r²SCAN run on InGaZnO4 [P2/m], Rh on Ga's site, Ga and Zn ordered in rows, charge +2, atom: Ga with 5 O at 1.86 to 2.42 Å, 3.2 Å from the defect finished: ground-state partial charge on gallium from Bader analysis = 1.91 e, shift in the QTAIM atomic charge of Ga from its value in the defect-free crystal = -0.02 e
harmonic transition-state theory on optB88-vdW//rev-vdW-DF2 run on surface reaction AlH₂I_ads → AlHI_ads + H_ads on Al₃Sc(111), Al/Sc termination (remark: the same calculation in rev-vdW-DF2 missed its lab check on barriers) finished: base-10 logarithm of the forward reaction rate constant in s⁻¹ at 200 °C = 11.8, base-10 logarithm of the forward reaction rate constant in s⁻¹ at 300 °C = 11.8, base-10 logarithm of the forward reaction rate constant in s⁻¹ at 400 °C = 11.9, common logarithm of the rate constant of the back reaction in s⁻¹ per site, at 300 °C and unit coverages = 8.8, common logarithm of the reaction probability per molecule striking the surface from the gas at 300 °C = 0.0
optB88-vdW//rev-vdW-DF2 run on the reaction MoF6* + SiH3* → MoF5* + SiH3F* on Si-terminated hexagonal MoSi2(10-11) (remark: this method puts whole depositions too far uphill; the surface itself rearranges) finished: reaction energy with each species adsorbed separately = -0.25 eV
rev-vdW-DF2//r2SCAN+rVV10 run on Mo(110) clean surface, reaction Ru(dmbd)(CO)3 → Ru(dmbd)(CO)2* + CO* (dissociative adsorption; dmbd = 2,3-dimethylbutadiene), surface cell area 1.12 nm² (remark: not checked against measurements) finished: ΔE_ads before reaction (negative if bound) = -5.07 eV, ΔE_rxn from the separated reactants to the product = -4.97 eV, ΔE_rxn from the separated reactants to the product, at the most favourable site found = -5.27 eV
a mean-field microkinetic model on rev-vdW-DF2 (worse than guessing on published processes) run on thermal atomic layer deposition of NiAl from Ni(CO)₄, followed by Al(CH₃)₃ and then H₂, on the mixed Al/Ni-terminated NiAl(110) surface, doses: 10 Pa for 2 s then 100 Pa for 10 s then 100 Pa for 10 s, with 5 s purges (remark: this model missed its lab check; growth from the precursor alone may be false; the model has no sink for the precursor's carbon, so any that stays limits growth; unlimited, CVD-like growth from an endless supply of gas, off the film's composition, with solid C favoured) finished: net Al growth per cycle at 100 °C = 0.0098 atoms/nm², net Ni growth per cycle at 100 °C = 4.4 atoms/nm², net Al growth per cycle at 200 °C = 0.48 atoms/nm², net Ni growth per cycle at 200 °C = 560 atoms/nm²
r2SCAN-D4/SMD//B3LYP-D4 run on cleavage of the Si–N bond by aqueous HF₂⁻ in the Si(NH₂)₃-NHSi(CH₃)₃ cluster model of SiCN, extra explicit waters: 3, etchant: 1 M, mechanism: associative (remark: this method missed its lab check) finished: ΔG(TS4) vs. separated reactants (Si–N cleavage, 25 °C) = 2.1 kJ mol⁻¹, free energy of the product complex with respect to the isolated reactants at 25 °C = -26.8 kJ mol⁻¹
PBEsol ΔSCF on HSE06 geometries run on film of SiO₂ on (001) Si₀.₇₅Ge₀.₂₅ fully strained to Si, Si atom (bonded to 1 O at 1.64 Å and 3 Si at 2.31 to 2.34 Å; 2.4 Å into the Si0.75Ge0.25 from the interface) in a stack (remark: atoms' shifts narrowly missed their lab check; one small model of the interface; the alloy is an ordered stand-in; the frozen core made Si's shifts 12% too large in test molecules) finished: ΔEB(Si 2p) referenced to the average line position inside the Si₀.₇₅Ge₀.₂₅ = 0.40 eV, initial-state shift ΔEB of the Si 2p level relative to its mean in the interior of the Si₀.₇₅Ge₀.₂₅ = 0.01 eV, total minus initial-state Si 2p core-level shift (both relative to the mean line inside the Si₀.₇₅Ge₀.₂₅) = 0.39 eV
PBE0-D3(BJ) on r2SCAN+rVV10 geometries run on SiO₂ (amorphous), reaction Si-O + HCl → Si-Cl + H-O of one molecule with one Si-O bond, at a typical Si–O–Si linkage of 158°, breaking bond 1.61 Å, target Si bonded to 4 O, leaving O to 2 Si (remark: a learned potential made the glass) finished: theoretical zone-centre energy gap of the cell prior to the molecule's arrival = 8.24 eV, theoretical HOMO–LUMO gap of the reactant-complex cell at Γ = 7.90 eV, theoretical zone-center band gap of the transition-state supercell = 7.33 eV, theoretical supercell band gap at Γ in the product state = 7.99 eV
transition-state theory on r2SCAN+rVV10 run on amorphous TiO₂ surface bearing 4.1 OH groups per nm², reaction O-H* + HfCpCl3 → O-HfCl3* + CpH (HfCpCl3 = trichloro(cyclopentadienyl)hafnium), 1.46 nm² surface unit cell, gas-phase pressure of 10 Pa (remark: this method missed its lab check on sticking probabilities; one patch of a glass that a learned potential made; with estimated vibrations) finished: log10 of the net rate per site in s⁻¹ at 150 °C, for this reaction in the absence of competing ones = -0.7, log10 of the net rate per site in s⁻¹ at 250 °C, for this reaction in the absence of competing ones = 1.8, log10 of the net rate per site in s⁻¹ at 350 °C, for this reaction in the absence of competing ones = 2.1, log10 of the net rate per site in s⁻¹ at 450 °C, for this reaction in the absence of competing ones = 1.5
r2SCAN-D4//ωB97X-D3(BJ) run on gas-phase ion-pair process e⁻ + C₂F₅ → CF₃⁺ + CF₂⁻ + e⁻, parent molecule: pentafluoroethyl radical (remark: not checked against measurements) finished: thermochemical onset at 0 K = 11.25 eV
DD-r2SCAN run on hafnon (hafnium silicate), vacancy on the oxygen sublattice, M_tot = 0 μ_B at q = +2, M_tot = 1 μ_B at q = +1 (remark: one charge is never the lowest (negative U); such values missed their lab check) finished: photon energy of vertical emission on electron capture at charge +2, if radiative = 2.04 eV, vertical electron photoionization energy of the defect in charge state +1 = 7.03 eV, photon energy of vertical emission on hole capture at charge +1, if radiative = 1.55 eV, vertical valence-band-to-defect transition energy, initial charge +2 = 6.55 eV
B2GP-PLYP-D3(BJ)//ωB97X-D3(BJ) run on the gas-phase dissociative ionization e⁻ + MoCl(CO)2 → MoCl(CO)⁺ + CO + 2 e⁻ (remark: not checked against measurements; a ground state's spin is unsure) finished: thermochemical onset at 0 K = 9.42 eV
RPBE ΔSCF on r2SCAN+rVV10 geometries run on clean Co(0001) surface, surface Co atom (bonded to 9 Co, and to C of the adsorbate; level with the adsorbate-free surface's top heavy atom; one of 2 alike) beside reacted EtI (split into C2H5 (on Co) and I (on Co)), θ = 1.19 nm⁻² (remark: its lab check passed, but had no case like this; other products may be lower; about the mean of a spin-split line) finished: Co 2p3/2 core-level shift with respect to the substrate line = -0.12 eV
HSE06 on r2SCAN geometries run on amorphous In-Ga-Zn oxide (In:Ga:Zn = 4:2:3), O atom (bonded to 2 In and 2 Zn; 3.63 Å from the defect) at interstitial H (charge -1; as a hydroxyl; nearest metals Zn at 2.3 Å, Zn at 2.3 Å, Zn at 2.5 Å, In at 2.7 Å and In at 3.1 Å) (remark: such values missed their lab check; a learned potential made the glass; it may ionize in a larger cell; metals trap two of the electrons, and in HSE06 such forms are almost never as stable as charge +1) finished: nuclear quadrupole coupling constant C_Q of ¹⁷O = -2.75 MHz
RPBE run on Cl at the coincidence interface of Rh(111) with Ta-terminated WC-type TaN(0001), one solute atom per 1.00 nm², matched at 16:13 surface cells, rotated by 13.9°, TaN strained by 1.5% and 1.5% (remark: the same calculation in r2SCAN missed its lab check; an idealized interface, with no sites tried inside the TaN; the conductor would break within itself first) finished: Δ(2γ_int) per solute atom in the Rice-Wang model, solute on the TaN fracture surface (negative = embrittling) = -5.71 eV
r²SCAN run on monoclinic gallium oxide, substitutional carbon impurity at the oxygen site paired with a substitutional magnesium impurity at the gallium site, net charge +2, Ga and O sites with coordination numbers 6 and 3 respectively, defect symmetry C1 finished: average distance between the defect C atom and 2 neighboring O atoms = 1.397 angstrom, total spin magnetic moment = 1 μB
LAK run on BaHg [Pm-3m], r2SCAN structure finished: ⟨vF⟩ = 7.23 ×10⁵ m/s
ωB97M-V/SMD//B3LYP-D4 run on aqueous cleavage of the Ga-O bond of [Ga(H2O)5-OH2]³⁺ by water, pure water, 3 explicit water molecules added, exchange of coordinated water with solvent (remark: this method missed its lab check; continuum solvation is poor at so high a charge) finished: reactant complex (RC) electronic energy relative to infinitely separated reactants = -97.0 kJ mol⁻¹, ΔE_elec(TS, Ga–O cleavage) vs. separated reactants = -41.0 kJ mol⁻¹, electronic energy of the product complex relative to the isolated reactants = -97.9 kJ mol⁻¹
G₀W₀@r2SCAN + r2SCAN relaxation energies run on zinc oxide, substitutional carbon impurity at the oxygen site (remark: an unsure finite-size correction; the host's gap may be too narrow; not converged with the cell's size; not checked against measurements) finished: (+4/+3) level relative to the valence band maximum = 0.72 eV
PBE0-D3(BJ)//ωB97X-D3(BJ) run on gaseous TaH2, name: tantalum dihydride (remark: not checked against measurements; a ground state's spin is unsure) finished: vertical ionisation energy (VIE) = 7.56 eV, adiabatic ionization potential = 7.46 eV, EA_adiab = 0.79 eV
HSE06 ΔSCF on r2SCAN+rVV10 geometries run on bare Si(100), with buckled dimers (p(2×2)), N atom (bonded to 3 Si of the surface) of reacted NF3 (split into N (on Si) and 3 × F (on Si)), coverage 0.85 per nm² (remark: not checked against measurements; other products may be lower) finished: XPS chemical shift of N 1s vs. N bonded to 3 F in NF₃(g) = -12.10 eV
TASK run on H interstitial defect near the Al₂O₃–Al₀.₂₅Ga₀.₇₅N(0001) interface, a-Al₂O₃ on Ga-face Al₀.₂₅Ga₀.₇₅N(0001), interface 1, 2.4 Å into the a-Al₂O₃, 1 O neighbours for q = +1, 3 Al for q = -1 (remark: one site in one model; its depth differs with its charge; the same calculation in HSE06 missed its lab check) finished: ε(+1/-1) − E_VBM, Al₀.₂₅Ga₀.₇₅N = 2.59 eV
transition-state theory on optB88-vdW//r2SCAN+rVV10 run on amorphous Al2O3 with 7.2 OH per nm², reaction [C6H6N]* + MoOF4 → F* + [C6H6N]MoOF3 at a full inhibitor layer of aniline (bound by aniline + OH* → C6H6N* + H2O; 4.5 per nm²), less one molecule per cell,, 1.11 nm² cell, gas at 10 Pa (remark: not checked against measurements; from a constrained structure, not a true saddle; in the adsorbed product the ligand only bridges to the surface; its electronic state is in doubt; one patch of a glass that a learned potential made; the slab has a lower form; with estimated vibrations) finished: lg(k_rev/s⁻¹), T = 400 °C = 11.6
B2GP-PLYP-D3(BJ)//ωB97X-D3(BJ) run on gas-phase dissociation SeMe(NCO) → SeMe + NCO (remark: not checked against measurements) finished: bond dissociation energy (BDE) at 0 K = 2.68 eV